Calculations on the (101) surface of Hf5NbFe4 (P4/mmm) (6.1 Å film) with HSE06 (remark: doubtful: it includes the strain energy of another functional's geometry) yield a surface energy of 2.92 J/m2.
Calculations on the (100) face of barium ruthenium phosphide BaRuP (P4/nmm) (8.1-Å-thick slab) with r2SCAN+rVV10 (remark: doubtful: it includes the strain energy of another functional's geometry) yield a surface energy of 1.15 J/m2.
With r2SCAN, we obtain for Sr2TcO4 (I4/mmm) a volume of 13.7 Å³/atom.
Calculations on a neutral vacancy on the Pt sublattice (V(Pt)) (next to 3 Ge, 4 Pt and 2 Si) in Pt6Ge3Si (C2/m) (30-atom simulation cell) with BEEF-vdW yield a density of states within about 0.4 eV of the Fermi level of 0.355 states/eV per atom.
With LDA, we obtain for the (100) face of strontium rhodium cobalt silicide SrRhCoSi2 (I-4m2) (6.0-Å-thick slab) (remark: doubtful: it includes the strain energy of another functional's geometry) a surface energy of 1.72 J/m2.
Calculations on ZrIrAs (Imm2) with r2SCAN yield a formation energy of -1.02 eV/atom.
With PBEsol, we obtain for a neutral vacancy on the Cu sublattice (V(Cu)) in calcium copper phosphide CaCu2P2 (I4/mmm) (pure-element reservoirs, 25-atom supercell) a formation energy of -0.04 eV.
With r2SCAN+SOC, we obtain for the (001) surface of Nb2Pt3 (Immm) (14.2 Å film) a density of states within about 0.2 eV of the Fermi level of 1.032 states/eV per atom.